DFT results

| Crystal | Symmetry | System | Functional | d(V–Si) of the most stretched bond at tensile strain ε = 0% [angstrom] | d(V–Si) of the most stretched bond at tensile strain ε = 1% [angstrom] | d(V–Si) of the most stretched bond at tensile strain ε = 2.5% [angstrom] | d(V–Si) of the most stretched bond at tensile strain ε = 5% [angstrom] | d(V–Si) of the most stretched bond at tensile strain ε = 7.5% [angstrom] | d(V–Si) of the most stretched bond at tensile strain ε = 10% [angstrom] |
|---|---|---|---|---|---|---|---|---|---|
| hexagonal VSi2 (vanadium disilicide) | P6222 | C40, tension ∥ [10-10], all other σij = 0 | r²SCAN | 2.648 | 2.679 | 2.725 | 2.805 | 2.888 | 2.975 |